{"compound": "FE KNbO3 (tetragonal, P4mm, (001) orientation) contacted on both sides by VN(001) electrodes shorted together", "system": "17 cation planes thick, ending in KO, rock-salt VN strained to fit the film, started as one domain, polarity named as it started, planes counted from the interface that the polarization points away from", "method": "r²SCAN+rVV10", "remark": "not checked against measurements; the film split into two opposed domains, so its polarization and field are only means", "out-of-plane polar shift between the cation and anion sublattices at cation layer 1 [Å]": 0.50, "out-of-plane polar shift between the cation and anion sublattices at cation layer 2 [Å]": 0.24, "out-of-plane polar shift between the cation and anion sublattices at cation layer 3 [Å]": 0.15, "out-of-plane polar shift between the cation and anion sublattices at cation layer 4 [Å]": 0.19, "out-of-plane polar shift between the cation and anion sublattices at cation layer 5 [Å]": 0.10, "out-of-plane polar shift between the cation and anion sublattices at cation layer 6 [Å]": 0.14}
{"compound": "short-circuited Pt(001)/BaTiO3(001)/Pt(001) capacitor with a tetragonal P4mm film", "system": "17 cation planes thick, ending in TiO2, fcc Pt strained to fit the film, abrupt single-domain model, with Hf in place of all the outermost cations at its top interface, polarized toward the top interface, reached by spontaneous reversal from the opposite polarity, planes counted from the interface that the polarization points away from", "method": "r²SCAN+rVV10", "remark": "not checked against measurements", "out-of-plane polar shift between the cation and anion sublattices at cation layer 1 [Å]": 0.06, "out-of-plane polar shift between the cation and anion sublattices at cation layer 2 [Å]": 0.14, "out-of-plane polar shift between the cation and anion sublattices at cation layer 3 [Å]": 0.15, "out-of-plane polar shift between the cation and anion sublattices at cation layer 4 [Å]": 0.14, "out-of-plane polar shift between the cation and anion sublattices at cation layer 5 [Å]": 0.15, "out-of-plane polar shift between the cation and anion sublattices at cation layer 6 [Å]": 0.14}
{"compound": "ferroelectric Pca2_1 HfO2(111) film sandwiched between Ru(0001) electrodes under short-circuit conditions", "system": "6 cation planes thick, hcp Ru strained to fit the film, abrupt single-domain model, polarization counted from cubic fluorite, polarized from bottom to top, with one O vacancy just under cation plane 2 from the bottom (by its place in the cubic fluorite), on a site that is threefold in the bulk, one per 45 Å², neutral cell, planes counted from the interface that the polarization points away from", "method": "r²SCAN+rVV10", "remark": "not checked against measurements; the defect may be spread over several sites", "out-of-plane polar shift between the cation and anion sublattices at cation layer 1 [Å]": -0.17, "out-of-plane polar shift between the cation and anion sublattices at cation layer 2 [Å]": 0.14, "out-of-plane polar shift between the cation and anion sublattices at cation layer 3 [Å]": 0.16, "out-of-plane polar shift between the cation and anion sublattices at cation layer 4 [Å]": 0.18, "out-of-plane polar shift between the cation and anion sublattices at cation layer 5 [Å]": 0.18, "out-of-plane polar shift between the cation and anion sublattices at cation layer 6 [Å]": 0.23}
{"compound": "TiN/Al0.67Sc0.33N/TiN stack in short circuit ((0001)-oriented wurtzite film, Ti-terminated (111) electrodes)", "system": "8 cation planes thick, ordered alloy with zigzag chains of the rarer cation, rock-salt TiN strained to fit the film, single domain, with Y in place of all the outermost cations at its top interface, polarized away from the top interface, planes counted from the interface that the polarization points away from", "method": "r²SCAN+rVV10", "remark": "not checked against measurements; the electrode is strained by up to 5.6%", "out-of-plane polar shift between the cation and anion sublattices at cation layer 1 [Å]": 1.31, "out-of-plane polar shift between the cation and anion sublattices at cation layer 2 [Å]": 0.71, "out-of-plane polar shift between the cation and anion sublattices at cation layer 3 [Å]": 0.57, "out-of-plane polar shift between the cation and anion sublattices at cation layer 4 [Å]": 0.56, "out-of-plane polar shift between the cation and anion sublattices at cation layer 5 [Å]": 0.57, "out-of-plane polar shift between the cation and anion sublattices at cation layer 6 [Å]": 0.57}